First-principles data

crystal	symmetry	method	result
SrIr₂Zn₃	Cmcm, no. 63	r2SCAN meta-GGA	Ir 5d orbital occupancy per atom 8.6; iridium 5d band centre (filled states only, Fermi level at zero) -2.29 eV; Zn 3d orbital occupancy per atom 10; zinc 3d band centre (filled states only, Fermi level at zero) -7.15 eV
Fe₁₄CoSi	Cmmm, no. 65	r2SCAN meta-GGA	nearest-neighbour Fe–Co distance 2.45 Å; first-neighbor distance r(Fe–Fe) 2.45 Å; nearest-neighbour Fe–Si distance 2.47 Å